Computed values

| compound | space group | functional | result |
|---|---|---|---|
| MgTiN2 | Pnma | r²SCAN | nearest neighbours (Ti–N) 1.92 Å; nearest neighbours (Mg–N) 2.10 Å |
| FrLuMo₂O₈ (francium lutetium molybdenum oxide) | P3̄m1, trigonal | r²SCAN+U | nearest neighbours (Mo–O) 1.72 Å; nearest neighbours (Lu–O) 2.19 Å; nearest neighbours (Fr–O) 3.37 Å |
| Ca₂Mg(CO₃)₃ | P31c, trigonal | r²SCAN | nearest neighbours (C–O) 1.28 Å; nearest neighbours (Mg–O) 2.08 Å; nearest neighbours (Ca–O) 2.34 Å |
| VP₂S₆ | P1, triclinic | r²SCAN+rVV10 | nearest neighbours (P–S) 2.01 Å; nearest neighbours (V–S) 2.34 Å |
| Sr₃(AsO₄)₂ | R3̄m, rhombohedral | r²SCAN | nearest neighbours (As–O) 1.68 Å; nearest neighbours (Sr–O) 2.39 Å |
| Mg₂Ti₃O₈ (magnesium titanium oxide) | C2/m, monoclinic | r²SCAN | nearest neighbours (Ti–O) 1.89 Å; nearest neighbours (Mg–O) 2.10 Å |
| SrWF₆ (strontium tungsten fluoride) | P1̄, triclinic | r²SCAN+U | nearest neighbours (W–F) 1.95 Å; nearest neighbours (Sr–F) 2.43 Å |
| sinhalite (MgAlBO₄) | - | r²SCAN | nearest neighbours (B–O) 1.44 Å; nearest neighbours (Al–O) 1.85 Å; nearest neighbours (Mg–O) 2.03 Å |